Calculated properties

When Ga<sub>2</sub>H<sub>3</sub>HgP<sub>3</sub>Te in Cmc2<sub>1</sub> is calculated with HSEsol, the static ε<sub>r</sub> is 9.5.
When the gold gallium sulfide AuGaS<sub>2</sub> in Ibam is calculated with HSEsol, the static ε<sub>r</sub> is 7.7.
When Ag<sub>2</sub>AlBO<sub>4</sub> in I-4 is calculated with B3LYP, the static ε<sub>r</sub> is 10.4.
When the potassium vanadium chloride KVCl<sub>6</sub> in C2/c is calculated with r2SCAN+rVV10, the static ε<sub>r</sub> is 15.6.